Computed values

Within r²SCAN+rVV10, a shorted capacitor of monoclinic (P21/c) Hf0.5Zr0.5O2 (001) between RuAl(110) electrodes (8 cation planes thick, ordered alloy, clamped to the polar phase's lattice, twofold axis a along the polar phase's long axis, CsCl-type RuAl strained to fit the film, abrupt single-domain model, at the narrower of its two interfaces) (remark: not checked against measurements) is found to have a number of contacts from film O to electrode Al, normalized by interface area of 5.0 per nm², a shortest O(film)–Al(electrode) distance of 1.81 Å, an interatomic distance averaged over O(film)···Al(electrode) contacts of 1.87 Å, a number of contacts from film O to electrode Ru, normalized by interface area of 7.6 per nm², a shortest O(film)–Ru(electrode) distance of 2.17 Å and an interatomic distance averaged over O(film)···Ru(electrode) contacts of 2.25 Å.